Calculated properties

PET-OMat-S (machine-learned potential) predicts that Al1 Co1 Pb1 [Pnma, orthorhombic] has a ΔH<sub>f</sub> of 0.05 eV/atom. HSE06 predicts that As1 Co2 Ga1 Nb2 [I-42d, tetragonal] has a ΔH<sub>f</sub> of -0.44 eV/atom.